| crystal | symmetry | functional | g(E_F) [per eV per atom] |
|---|---|---|---|
| V2MnIr | F-43m | r²SCAN | 0.095 |
| BiCrBO5 | C2/c | r²SCAN+U | 0.17 |
| Sc2ZrAs3 | Pnma | r²SCAN | 0.27 |
| TiNi14Cu | P4/mmm | r²SCAN | 1.11 |
| VNiSb2 | Pnma | r²SCAN | 0.43 |
| InSnSb | P3m1 | r²SCAN+rVV10 | 0.36 |
| LaRh2Al2 | I4/mmm | r²SCAN | 0.52 |
| CrNiPt | Imm2 | r²SCAN | 0.90 |
| Sc3SnTe2 | C2/m | r²SCAN+rVV10 | 0.38 |
| BaNiGe | P213 | r²SCAN | 0.24 |
| YScHf | Cmcm | r²SCAN | 1.24 |
| La3IrGe3 | C2/m | r²SCAN | 0.64 |
| Ba4LaZr3O12 | Im-3m | r²SCAN | 0.23 |
| Y3Mg3RhPd2 | P-62m | r²SCAN | 0.59 |
| Ba8Rh2Au | C2/m | r²SCAN+rVV10 | 0.60 |
| YNiCu2Ga | Imm2 | r²SCAN | 0.55 |
| CuInTiTe3 | P21/m | r²SCAN+rVV10 | 0.11 |
| Zr2CoRu | Fm-3m | r²SCAN | 0.41 |
| Cu2FeAl | P4/mmm | r²SCAN | 0.48 |
| Sr8P5Te | I-4 | r²SCAN+rVV10 | 0.58 |
| Li5Au6Sn | Immm | r²SCAN | 0.20 |
| V13Al3 | Amm2 | r²SCAN | 0.76 |
| LuNi7O12 | Im-3 | r²SCAN+U | 0.15 |
| Na4ZnCr3O8 | R-3m | r²SCAN+U | 0.34 |